First-principles data

| Formula | Space group | Case | Theory | Li solution energy E_sol [eV] | Li solution enthalpy at saturation [eV] | Lattice volume change per dissolved lithium atom [Å³] |
|---|---|---|---|---|---|---|
| Co₆GeB₂ | Immm, no. 71 | dilute Li solute | DFT-r2SCAN | -0.03 | 0.45 | -0.1 |